First-principles data

* TiSnCl6 (space group R-3, #148): DD-RSH-CAM with spin-orbit coupling calculated minimum direct energy gap less the fundamental gap with the dielectric-dependent range-separated hybrid DD-RSH-CAM 0.12 eV